amorphous InGaZnO4 of low density (5.53 g/cm³), Ga atom (bonded to 5 O; 3.84 Å from the defect) at interstitial H (charge -1; as a hydroxyl; nearest metals Zn at 2.4 Å, Zn at 2.4 Å, Ga at 2.5 Å, In at 2.9 Å and Ga at 2.9 Å) by r2SCAN (remark: such values missed their lab check; a learned potential made the glass; metals trap two of the electrons, and in HSE06 such forms are almost never as stable as charge +1; includes a lasting rearrangement of the glass) -> ⁷¹Ga quadrupolar coupling constant C_Q 12.9 MHz, asymmetry parameter η of the electric field gradient tensor 0.76